Computed values

r2SCAN gives rhombohedral Ca₂Pd₃Sn [R3̄m] a size of the Pd NMR quadrupolar coupling CQ of 123 MHz, a highest Pd NQR frequency of 35.9 MHz, an electric field gradient (EFG) Vzz at tin nuclei of -2.04 ×10²¹ V/m² and an EFG asymmetry (Sn) of 0.00. r2SCAN gives tetragonal HfMn₄Al₈ [I4/mmm] a size of the Mn NMR quadrupolar coupling CQ of 47.8 MHz and a highest Mn NQR frequency of 14.3 MHz. r2SCAN+U+rVV10 gives tetragonal NaMoCl₆ [P4₂/m] a size of the Mo NMR quadrupolar coupling CQ of 7.40 MHz and a highest Mo NQR frequency of 2.21 MHz. r2SCAN gives Mg14MnZn [Amm2] a size of the Zn NMR quadrupolar coupling CQ of 3.90 MHz and a highest Zn NQR frequency of 1.14 MHz.